Simulation summary

At the rVV10 level, Mo2TiSe6 (space group P3m1, trigonal) ((0001) plane strained biaxially by -0.5%) shows a DOS within ~0.2 eV of E_F of 0.198 states/eV per atom, an E(ε) − E(0) of 0.595 meV per atom and an average in-plane stress (σ_xx + σ_yy)/2 (tensile > 0) of -0.909 GPa.

At the GGA-PBEsol level, V5Ni (space group Cmmm) shows a DOS within ~0.2 eV of E_F of 1.213 states/eV per atom.

At the r²SCAN+rVV10 level, Ni6AlSi (space group P4/mmm) shows a DOS within ~0.2 eV of E_F of 0.579 states/eV per atom, a spin polarisation in the vicinity of the Fermi level of -65.78 % and a highest spin magnetic moment among all atomic sites of 0.251 Bohr magnetons.

At the r2SCAN meta-GGA level, CuPtSr2As2 (space group P-6m2, hexagonal) shows a DOS within ~0.2 eV of E_F of 0.315 states/eV per atom, a Drude plasma energy ħω_p averaged over directions of 3.621 eV, an in-plane Drude plasma frequency of 4.418 eV, a ħω_p,c of 0.556 eV, a directionally averaged resistivity–mean free path product of 27.40 10⁻¹⁶ Ω m² and a resistivity–mean free path product in the basal plane of 18.88 10⁻¹⁶ Ω m².

According to HSE06 hybrid DFT, A15 niobium-germanium (space group Pm-3n, cubic) (uniaxial [110] strain of -0.75%) has a DOS within ~0.2 eV of E_F of 0.902 states/eV per atom, an E(ε) − E(0) of -3.319 meV per atom and a uniaxial normal stress (compression negative) of -0.654 GPa.

At the r²SCAN+rVV10 level, SrAgIn (space group Imm2) shows a DOS within ~0.2 eV of E_F of 0.506 states/eV per atom.

According to HISS, Mg2ZrN2 (space group P-3m1) has a DOS within ~0.2 eV of E_F of 0.179 states/eV per atom.

At the PBEsol+SOC level, TiTa4C2N3 (space group P3m1, trigonal) shows a DOS within ~0.2 eV of E_F of 0.504 states/eV per atom, a highest spin magnetic moment among all atomic sites of 0.373 Bohr magnetons and a largest orbital moment magnitude on any atom of 0.011 Bohr magnetons.

According to HSE06 hybrid DFT, BaGaN (space group P4/nmm) has a DOS within ~0.2 eV of E_F of 0.228 states/eV per atom.

At the WC level, CoIrRuNb (space group Pmmm, orthorhombic) ((001) plane strained biaxially by -0.8%) shows a DOS within ~0.2 eV of E_F of 0.874 states/eV per atom and a ⟨v_F⟩ of 3.992 10⁵ m/s.

According to WC, AlNiCuHf (space group P6_3mc, hexagonal) has a DOS within ~0.2 eV of E_F of 0.566 states/eV per atom.

According to r2SCAN meta-GGA, AgIrMo5Ti (space group Pmm2, orthorhombic) has a DOS within ~0.2 eV of E_F of 1.026 states/eV per atom.

According to GGA-PBEsol, YHf2N3 (space group I4/mmm) has a DOS within ~0.2 eV of E_F of 0.240 states/eV per atom, a modulus of rigidity (Hill average) of 167.4 GPa, a Hill-averaged Young's modulus of 408.0 GPa, a c11 of 439.2 GPa, a c12 of 180.2 GPa and a c13 of 99.02 GPa.

At the N12 level, ZrSeTe (space group C2/m, monoclinic) shows a DOS within ~0.2 eV of E_F of 0.160 states/eV per atom.

According to r2SCAN meta-GGA, NiRhSc2 (space group P4/mmm, tetragonal) (keeping the Sc2RhPd lattice) has a DOS within ~0.2 eV of E_F of 0.498 states/eV per atom and a ⟨v_F⟩ of 5.270 10⁵ m/s.

At the DFT-LDA level, Al2C (space group P-3m1, trigonal) shows a DOS within ~0.2 eV of E_F of 0.144 states/eV per atom.

At the DFT-LDA level, Ru2SrGeAs (space group I4mm, tetragonal) ((001) plane strained biaxially by +3%) shows a DOS within ~0.2 eV of E_F of 0.457 states/eV per atom, an E(ε) − E(0) of 24.84 meV per atom and an average in-plane stress (σ_xx + σ_yy)/2 (tensile > 0) of 7.244 GPa.

At the HISS+SOC level, Ga2BaSi2 (space group P-3m1, trigonal) (keeping the BaAl2Si2 lattice) shows a DOS within ~0.2 eV of E_F of 0.089 states/eV per atom.

At the rVV10 level, 1T-titanium ditelluride (space group P-3m1, trigonal) (uniaxial [1-100] strain of +0.5%) shows a DOS within ~0.2 eV of E_F of 0.523 states/eV per atom, a ⟨v_F⟩ of 3.664 10⁵ m/s, an E(ε) − E(0) of 0.112 meV per atom and a uniaxial normal stress (compression negative) of 0.309 GPa.

According to HSE06 hybrid DFT, MAX-phase GaV2C has a DOS within ~0.2 eV of E_F of 0.415 states/eV per atom.

At the GGA-PBEsol level, CuIrLaCa (space group Amm2, orthorhombic) shows a DOS within ~0.2 eV of E_F of 0.565 states/eV per atom, a ⟨v_F⟩ of 4.019 10⁵ m/s, a modulus of rigidity (Hill average) of 29.07 GPa, a Hill-averaged Young's modulus of 76.14 GPa, a Drude plasma energy ħω_p averaged over directions of 3.663 eV and a directionally averaged resistivity–mean free path product of 17.74 10⁻¹⁶ Ω m².

According to HSE06 hybrid DFT, PtAlF6 (space group C2/m) (on the lattice of PtInF6) (remark: doubtful: the average over energy may be far from the value at the Fermi level itself, and can even change the other way) has a DOS within ~0.2 eV of E_F of 0.664 states/eV per atom.

At the HSE06 hybrid DFT level, Rh3Zn2In (space group P4/mmm) shows a DOS within ~0.2 eV of E_F of 0.292 states/eV per atom.

At the SOGGA level, Sn2Ge3 (space group C2/m, monoclinic) shows a DOS within ~0.2 eV of E_F of 0.051 states/eV per atom.

At the vdW-DF3-opt2 level, AuLa2 (space group R-3m, rhombohedral) shows a DOS within ~0.2 eV of E_F of 1.468 states/eV per atom and a ⟨v_F⟩ of 2.907 10⁵ m/s.

At the HSE06 hybrid DFT level, IrNiCu (space group I4mm) shows a DOS within ~0.2 eV of E_F of 0.706 states/eV per atom, a ⟨v_F⟩ of 3.883 10⁵ m/s, a modulus of rigidity (Hill average) of 85.88 GPa, a Hill-averaged Young's modulus of 227.6 GPa, a c11 of 358.2 GPa and a c12 of 169.8 GPa.

At the r²SCAN+SOC level, AlRu2Ta (space group Fm-3m, cubic) (keeping the TaCo2Al lattice) shows a DOS within ~0.2 eV of E_F of 0.033 states/eV per atom.

At the HSE06 hybrid DFT level, AlGaNiCu (space group P4mm, tetragonal) shows a DOS within ~0.2 eV of E_F of 0.197 states/eV per atom, a ⟨v_F⟩ of 11.31 10⁵ m/s, a modulus of rigidity (Hill average) of 52.15 GPa, a Hill-averaged Young's modulus of 139.1 GPa, a c11 of 165.8 GPa and a c12 of 128.2 GPa.

At the WC level, cobalt monosilicide (space group Pnma, orthorhombic) shows a DOS within ~0.2 eV of E_F of 0.557 states/eV per atom.

At the r2SCAN meta-GGA level, YbPdLi4 (space group F-43m) (remark: doubtful) shows a DOS within ~0.2 eV of E_F of 0.801 states/eV per atom.

According to optB86b-vdW, B20 manganese monosilicide (ε_biax = +2.25% in the (001) plane, all other strains zero) has a DOS within ~0.2 eV of E_F of 0.727 states/eV per atom, a spin polarisation in the vicinity of the Fermi level of -45.62 % and a highest spin magnetic moment among all atomic sites of 1.065 Bohr magnetons. In the lab, unstrained MnSi (B20, P213) shows an ordered moment of 0.4 μB (for Mn, approximate, helical ordered state).

According to AM05, AlZnMg (space group Imma, orthorhombic) has a DOS within ~0.2 eV of E_F of 0.378 states/eV per atom.